First-principles data

Q: What does MS2 give for Sr2ZnSi in Amm2?
A: The density of states within about 0.2 eV of the Fermi level is 0.586 states/eV per atom and the mean Fermi velocity is 2.509 10⁵ m/s.

Q: What does SevenNet-0 (machine-learned potential) give for Mg3HgSe4 in Cmmm?
A: The lowest optical phonon at the zone centre (negative if imaginary) is 35.13 cm⁻¹.

Q: What does LDA give for LaYTl2Te4 in P2/m?
A: The hole mass (harmonic mean over directions) is 0.245 m_e.

Task: estimate the HSE06 result for rocksaline MgMoN2 (remark: without LO-TO splitting).
Answer: highest zone-center phonon 821 cm⁻¹

Task: estimate the r2SCAN+D3(BJ) result for NbSnS2Se2 in P-3m1 (+2.4% biaxial strain in the (0001) plane).
Answer: density of states within about 0.2 eV of the Fermi level 0.395 states/eV per atom, energy relative to the unstrained cell 12.54 meV/atom and mean in-plane stress, positive in tension 3.615 GPa

Task: estimate the TM result for BaRh3B2 in P6/mmm.
Answer: density of states within about 0.2 eV of the Fermi level 0.314 states/eV per atom

Task: estimate the N12 result for CrNi2Ag in P4/mmm (at 10 GPa).
Answer: density of states within about 0.2 eV of the Fermi level 0.876 states/eV per atom and mean Fermi velocity 3.355 10⁵ m/s

Q: What does HSE06 give for Cs2K2OAt2 in I4/mmm (on the lattice of Cs2Rb2OAt2)?
A: The lowest optical phonon at the zone centre (negative if imaginary) is 27.11 cm⁻¹.